DFT (PBEsol) gives cubic BaLa2Se4 in Fd-3m, no. 227 a bulk modulus of 42 GPa.

PET-MAD-S 1.6 (machine-learned potential) predicts that tetragonal CuGa3Bi2Te2 in P-4m2, no. 115 has a bulk modulus of 46 GPa.

rVV10 gives trigonal HfPt2S4Se2 in P-3m1, no. 164 a bulk modulus of 45 GPa.

PET-MAD-S 1.6 (machine-learned potential) gives monoclinic HgZn5S4Te2 in Cm, no. 8 a bulk modulus of 60 GPa.